Computed values

compound, space group, functional, E_form [eV per atom]
tetragonal Cd2 Ge1 N4 Si1, I-4, MACE-MPA-0+D3(BJ) (machine-learned potential), -0.41
Cs2SbF5, Cmcm, PBEsol, -2.64